[SCAN] TaNb2Cr2Mo (Cmmm): density of states within about 0.2 eV of the Fermi level = 0.759 states/eV per atom
[HSE06+BSE] Mg2H2O3 (P-3m1), -3% [11-20] uniaxial strain: binding energy of the lowest direct exciton = 0.620 eV, energy of the lowest bright exciton = 5.224 eV, refractive index at 589 nm with excitons = 1.705